Computed values

## LuKTe$_2$ (P6$_3$/mmc)
MACE-MPA-0 (machine-learned potential) results
lowest optical phonon at the zone centre (negative if imaginary): 21.42 cm⁻¹

## TaPtBr$_6$ (C2/m)
HSE06 hybrid DFT results
remark: doubtful: it includes the strain energy of another functional's geometry
formation energy: -0.7 eV/atom

## C$_{10}$H$_4$Cl$_5$NO$_2$S (P$\bar{1}$), uniaxial ε_[001] = -3%, ε$_⊥$ = 0
r2SCAN+rVV10 results
theoretical band gap: 2.3 eV

## Al$_4$MgLi$_3$ (P$\bar{4}$m2)
PET-OMAD-S (machine-learned potential) results
remark: without LO-TO splitting
highest zone-center phonon frequency: 361 cm-1

## FeGe$_2$ (P4/mmm), (100)-layered antiferromagnetic order
WC results
density of states within about 0.4 eV of the Fermi level: 0.582 states/eV per atom
largest spin moment on one atom: 0.000 μB
measured: FeGe2 (I4/mcm): ordered moment = 1 μB (for Fe, 4.2 K, approximate)

## Ru2FeAl (Fm-3m), -1.6% biaxial strain in the (110) plane
TM results
remark: not the ground state
density of states within about 0.2 eV of the Fermi level: 0.637 states/eV per atom
mean Fermi velocity: 3.240 10⁵ m/s
spin polarisation near the Fermi level: 71.49 %
largest spin moment on one atom: 2.638 μB

## Mn2SiGe (P21)
r2SCAN meta-GGA results
mean distance from the Mn site to its 13 nearest neighbours: 2.666 Å

## C$_2$H$_6$Cd (P2$_1$/c)
revM11 results
theoretical band gap: 9.8 eV

## W3Pt (Pm-3n)
r2SCAN meta-GGA results
bulk modulus: 317 GPa

## HgCd3S4 (R3m)
Stillinger-Weber (force field) results
bulk modulus: 63 GPa

## Ni$_2$PtFeMn$_2$ (P4mm)
DFT-LDA results
density of states within about 0.2 eV of the Fermi level: 0.973 states/eV per atom
spin polarisation near the Fermi level: -25.83 %
largest spin moment on one atom: 3.264 μB

## AlK$_3$F$_6$ (I4/mmm)
r2SCAN meta-GGA results
formation energy: -3.4 eV/atom
measured: AlK3F6 (I41/a): formation enthalpy = -795 kcal/mol (298 K)

## Al$_3$Cu$_4$ (C2/m)
DFT (PBEsol) results
density of states within about 0.2 eV of the Fermi level: 0.274 states/eV per atom
energy relative to the Immm structure: 17.32 meV/atom

## Co6Mg3Al2Si (Immm), at 3 GPa
AM05 results
density of states within about 0.4 eV of the Fermi level: 0.664 states/eV per atom

## IrBaGeO$_6$ (P312)
MACE-MPA-0 (machine-learned potential) results
elastic constant C44: 30.59 GPa
Poisson's ratio (Hill average): 0.341
longitudinal speed of sound in a polycrystal: 4.600 km/s
transverse speed of sound in a polycrystal: 2.260 km/s
elastic Debye temperature: 304.6 K

## Nb$_2$VAlO$_8$ (Cm), (001)-layered antiferromagnetic order
r2SCAN meta-GGA results
largest spin moment on one atom: 1.770 μB
energy relative to the ferromagnetic start: 1.09 meV per V atom

## Ga$_5$FeY (P4/mmm)
DFT (PBEsol) results
formation energy: -0.5 eV/atom

## Ag$_2$BeGeSe$_4$ (Aem2)
revTPSS results
remark: doubtful: it includes the strain energy of another functional's geometry
formation energy: -0.2 eV/atom

## In$_2$CaSb (P4/mmm)
r2SCAN+SOC results
density of states within about 0.2 eV of the Fermi level: 0.393 states/eV per atom

## GaB2N2P (P3m1)
RPA@r2SCAN results
formation energy: -0.4 eV/atom

## MnNaCsCl$_4$Br$_2$ (I$\bar{4}$m2)
DFT (PBEsol) results
volume: 27 Å³/atom

## CaLi$_2$AsP (I4mm)
RPA@r2SCAN results
formation energy: -0.9 eV/atom

## Ga$_5$InAsP$_5$ (P3m1)
DFT (PBEsol) results
mean electron effective mass: 0.11 m_e

## TaS2 (R-3m)
r2SCAN+D3(BJ) results
density of states within about 0.2 eV of the Fermi level: 0.506 states/eV per atom